r2SCAN meta-GGA run on Rb₂AgNiF₆ (Fm3̄m) finished: maximum atom-resolved spin moment = 1.510 Bohr magnetons